trigonal Al6CuPt3 (P3m1, #156), neutral Pt interstitial, 40-atom cell | HSE06 hybrid DFT | N(E) within ~0.4 eV of EF 0.154 states/eV per atom
tetragonal ordered LaIn0.5Ga2Al1.5 (P-4m2, #115), Au dopant on a Ga site (site 1 of 3), 1 in 12 | r2SCAN meta-GGA | N(E) within ~0.4 eV of EF 0.372 states/eV per atom
monoclinic As2SSc3 (C2/c, #15) | r2SCAN+rVV10 | N(E) within ~0.4 eV of EF 0.316 states/eV per atom
orthorhombic AsFeTa (Pnma, #62), Mo dopant on a Ta site, 1 in 8 | DFT-LDA | N(E) within ~0.4 eV of EF 0.625 states/eV per atom